Simulation summary

[r²SCAN] Y-doped ferroelectric orthorhombic HfO2 (Pca2_1) with 12.5% of the cations substituted, the dopants clustered on neighboring sites and charge-compensating vacancies on 3.12% of the O sites, fully relaxed Hf28Y4O62 supercell (remark: not checked against measurements): Hill-averaged bulk modulus = 202 GPa, VRH shear modulus = 91 GPa
[GGA-PBEsol] polar orthorhombic ZrO2 (space group Pca2_1) with 3.12% of the cations replaced by Y and 3.12% by Nb, fully relaxed Zr30YNbO64 supercell, one special quasi-random structure (remark: not checked against measurements): Hill-averaged bulk modulus = 203 GPa, VRH shear modulus = 102 GPa
[r²SCAN] polar orthorhombic (Pca21) Hf0.5Zr0.5O2 with Y on 3.12% of the cation sites, Sc on 3.12% of the cation sites and compensating vacancies on 1.56% of the O sites, stress-free, one quasi-random Hf15Zr15YScO63 cell (remark: not checked against measurements): Hill-averaged bulk modulus = 210 GPa, VRH shear modulus = 104 GPa
[r²SCAN+rVV10] Yb-doped m-HfO2 (P21/c), 6.25 cat% Yb, with 1.56% compensating O vacancies, fully relaxed Hf30Yb2O63 supercell, one special quasi-random structure (remark: not checked against measurements): Hill-averaged bulk modulus = 191 GPa, VRH shear modulus = 100 GPa